Computed values

DFT-r2SCAN gives Nb7B6S (P-1, No. 2) (two dopants in close proximity) a shortest S···S pair distance d_min of 2.531 Å.